Calculated properties

- TS3 for Ge–O cleavage by HBr in the GeO2 cluster model Ge(OH)3-OGe(OH)3 in aqueous solution, 3 further explicit waters, etchant at 1 mol/L, its parts already together, associative path; at this point: Ge-O breaks: ωB97M-V/SMD//B3LYP-D4 Wiberg bond index (WBI) for the Ge-O bond to the departing group 0.20, IAO net charge q(Ge) of the central atom 1.55 e, IAO charge q(O) of the leaving atom -0.83 e
- isolated neutral Rb–Re atom pair, lowest-lying state found, classical elastic scattering, repulsive part of the interaction, vs. relative kinetic energy: scalar-relativistic CCSD(T) (remark: not checked against measurements; less sure, as one determinant describes the pair poorly) diffusion cross section at 100 eV 5.07 Å², diffusion cross section at 300 eV 3.26 Å², diffusion cross section at 1000 eV 1.84 Å²
- wurtzite GaN [P63mc], interstitial H next to interstitial N, charge +1, spin 1/2, about C1 symmetry, nucleus: Ga with 4 N at 1.89 to 1.97 Å, 2.74 Å from the atom with the most spin: HSE (remark: the isotropic part lacks core polarization) smallest-magnitude principal value of the ⁶⁹Ga hyperfine tensor 60.9 MHz, intermediate-magnitude principal value of the ⁶⁹Ga hyperfine tensor 61.4 MHz, ⁶⁹Ga principal hyperfine coupling constant (largest in magnitude) 109 MHz
- the reaction Si2H6* → SiH3SiH2* + H* on Co/Si-terminated CoSi(100): optB88-vdW//rev-vdW-DF2 (remark: the same calculation in rev-vdW-DF2 missed its lab check; the barrier may be too low, as DFT didn't follow the whole path; it probably has a faster way to split) activation energy (Ea) relative to the adsorbed reactant state 0.23 eV, Ea,app (from the gas-phase reactant) -1.82 eV
- water-solvated [Si(C7H5O3)(OH)3] complex, tetrahedral, singlet, ligand bound by 1 carboxyl O, protonated at phenolic O; ligand, in any protonation state: salicylate: ωB97M-V/SMD//B3LYP-D4 with no outer waters HOMO energy -8.851 eV, LUMO energy level (E_LUMO, potentially a diffuse state) 0.261 eV, implicit-solvent free energy of solvation -55.9 kJ mol⁻¹, dipole moment μ 3.37 D
- clean (100)-oriented TiN surface, reaction [C6H6N]* + TiCl4 → Cl* + [C6H6N]TiCl3 at a full inhibitor layer of aniline (bound by aniline → C6H6N* + ½ H2; 4.5 per nm²), A = 1.78 nm², P = 10 Pa: transition-state theory on optB88-vdW//r²SCAN+rVV10 (remark: not checked against measurements; from a constrained structure, not a true saddle; its electronic state is in doubt; the true top may be higher; with estimated vibrations) lg(r_net / s⁻¹) per site, competing pathways excluded, T = 150 °C -26.1, lg(r_net / s⁻¹) per site, competing pathways excluded, T = 250 °C -21.4, lg(r_net / s⁻¹) per site, competing pathways excluded, T = 350 °C -18.1
- orthorhombic ScSi (111) surface [Cmcm, no. 63], outer planes as cut: Sc/Si/Si/Sc at depths of 0.0/0.1/1.9/2.0 Å, axes: 4.0 × 9.9 × 3.7 Å: rev-vdW-DF2 (remark: not checked against measurements) vacuum work function 3.6 eV
- amorphous In-Ga-Zn oxide (In:Ga:Zn = 2:2:1), O atom (of a hydroxyl; neighbours Zn at 1.92 Å (which has 4 O), In at 2.06 Å (5 O); H at 0.991 Å; 0.99 Å from the defect) at interstitial H (charge -1; as a hydroxyl; nearest metals Zn at 2.4 Å, Ga at 2.5 Å, In at 2.5 Å, In at 3.0 Å and Ga at 3.2 Å): r²SCAN ΔSCF (remark: a learned potential made the glass; it may ionize in a larger cell; metals trap two of the electrons, and in HSE06 such forms are almost never as stable as charge +1; without the cell's charged background, about 0.2 eV higher per unit of positive charge) O 1s XPS binding energy shift vs. the mean over O atoms in the defect-free film 0.88 eV
- gaseous Re(OH)4⁺, cation of: tetrahydroxorhenium: ωB97M-V//ωB97X-D3(BJ) ground-state multiplicity 1
- amorphous Al2O3 with a surface OH density of 7.2 nm⁻², Si atom (bonded to 2 H and 2 N) of intact adsorbed SiH2(NMe2)2, adsorbed at an areal density of 0.90/nm²: HSE06 ΔSCF on r²SCAN+rVV10 geometries (remark: its lab check passed, but had no case like this; one small patch, and a learned potential made the glass; the surface is metastable, as it has a lower form) Si 2p3/2 core-electron binding energy (CEBE) from the adsorbate-free substrate's vacuum level on a scale anchored to one measured line 106.85 eV
- isolated neutral Ca–Xe atom pair, lowest electronic state found, relative to the separated-atom limit: scalar-relativistic CCSD(T) (remark: not checked against measurements) interatomic potential energy U(r) at r = 1.3 Å 70.79 eV, interatomic potential energy U(r) at r = 1.4 Å 52.09 eV, interatomic potential energy U(r) at r = 1.5 Å 38.02 eV, interatomic potential energy U(r) at r = 1.6 Å 27.83 eV, interatomic potential energy U(r) at r = 1.8 Å 15.09 eV, interatomic potential energy U(r) at r = 2 Å 8.212 eV
- O atom loss from gaseous IrOCl4 to form IrCl4: B2GP-PLYP-D3(BJ)//ωB97X-D3(BJ) (remark: not checked against measurements) bond cleavage energy at 0 K 3.28 eV
- vapor-phase SiH2 insertion into a bond of Ti(CH3)Cl3 producing Ti(SiH2CH3)Cl3: ωB97X-D3(BJ) titanium–carbon distance across the broken bond in the product 3.60 Å, MBO(Ti···C) for the cleaved bond in the product 0.00, Ti-Si distance in the product (new bond) 2.51 Å, Mayer bond order of the product's new titanium–silicon bond 0.95, Si-C distance in the product (new bond) 1.87 Å, Mayer bond order of the product's new silicon–carbon bond 1.12
- gaseous ReI5, name: rhenium pentaiodide: binary-encounter-Bethe (BEB) theory on Hartree-Fock orbitals with an ωB97M-V threshold (remark: not checked against measurements; its ionization threshold is unsure; Hartree-Fock's electronic state may differ from DFT's) total electron ionization (EI) cross-section maximum 29.8 Å², position of the maximum in the electron ionisation cross-section 56 eV
- Si(111) whose top-layer Si atoms each carry one H, etch step (*Si)GeCl3 + Cl(g) → *Si• + GeCl4(g) (Cl• breaking the last Ge-Si back bond, from the Ge side), 1.15 nm² supercell: r²SCAN+rVV10 (remark: not checked against measurements; its electronic state is in doubt; without the halogen atom's spin-orbit coupling) ΔE_rxn (separated reactants → adsorbed products, before desorption) -1.27 eV
- O vacancy with added 2 F near the interface of amorphous SiO2 on amorphous InGaZnO4 (model 2), a-SiO2 side of interface 1, d = 1.7 Å: HSE (remark: one site in one model; includes a wider rearrangement of the stack; not checked against measurements) EB (bound if positive) relative to 2 separate interstitial F atoms at 5.4 Å in a-SiO2, for EF = E_VBM(a-InGaZnO4) 4.40 eV, Eb (positive = bound) vs. 2 isolated interstitial F atoms 5.4 Å into a-SiO2, EF at midgap of a-InGaZnO4 7.03 eV
- CuAl [C2/m], W on Cu's site, the 4i Cu site whose nearest neighbor is Al at 2.38 Å, cell with β = 125°: LAK + defect scattering theory (remark: not checked against measurements) isotropic average of the dilute-limit defect resistivity per at.% 39.9 μΩ cm per at.%
- a-In–Ga–Zn–O with cation ratio In:Ga:Zn = 10:1:1, In atom (bonded to 5 O; 2.63 Å from the defect) at an O vacancy holding one H (charge -1; as H on metal; the missing O was bonded to 4 In; nearest metals In at 2.2 Å, In at 2.4 Å, In at 2.5 Å, In at 2.6 Å and In at 2.6 Å): r²SCAN (remark: not checked against measurements; a learned potential made the glass; it may ionize in a larger cell; metals trap two of the electrons, and in HSE06 such forms are almost never as stable as charge +1; without the cell's charged background, about 0.2 eV higher per unit of positive charge; with the core hole its sign may differ) initial-state In 1s binding energy relative to the average for indium in the defect-free film 0.14 eV, change in the atom's initial-state In 1s binding energy on introducing the defect 0.10 eV
- gas-phase reaction Mo(NtBu)2Cl2 → Mo(NtBu)2Cl + Cl: CCSD(T)//PBE0-D3(BJ) BDE at 298 K 402.0 kJ mol⁻¹
- a-In–Ga–Zn–O with cation ratio In:Ga:Zn = 2:1:3, 12 non-hydroxyl O atoms (those within 4 Å of the defect) at interstitial H (charge +1; as a hydroxyl; nearest metals Zn at 2.4 Å, Zn at 2.4 Å, In at 2.7 Å, In at 2.8 Å and In at 2.8 Å): r²SCAN (remark: not checked against measurements; a learned potential made the glass; without the cell's charged background, about 0.2 eV higher per unit of positive charge) average defect-induced change in the initial-state O 1s binding energy of the same atoms 0.14 eV
- CH3CHCH2 on CO-precovered Rh(111) (9.9 CO/nm²), supercell area of 1.01 nm²: r²SCAN+rVV10//rev-vdW-DF2 (remark: the same calculation in rev-vdW-DF2 missed its lab check on clean surfaces; the slab's lower magnetic state isn't used) adsorption energy (negative values indicate binding) -0.78 eV, E_ads − E_ads(clean surface), positive if weaker 0.77 eV
- the gas-phase abstraction ReCl5 + H → ReCl4 + HCl: PBE0-D3(BJ)//ωB97X-D3(BJ) (remark: the same calculation in ωB97M-V missed its lab check on activation energies; strong spin-orbit coupling is left out) quartet-path enthalpy barrier at 298 K measured from the separated reactants 19.7 kJ mol⁻¹
- Al adatom on Al/Y-terminated D019 Al3Y(0001), ideal, unreconstructed surface: GGA-PBEsol (remark: not checked against measurements; this ideal face wouldn't be stable in equilibrium) E_form^eff (T = 300 °C, vs. bulk crystal at exact stoichiometry) -0.38 eV
- gaseous In(NMe2), name: (dimethylamido)indium: ωB97M-V//ωB97X-D3(BJ) N 2p AO contribution to the ionized MO (vertical ionization) 72 %, H 1s AO contribution to the ionized MO (vertical ionization) 18 %, In 5p AO contribution to the ionized MO (vertical ionization) 7 %, RMS radius of the orbital vacated by vertical ionization 1.5 Å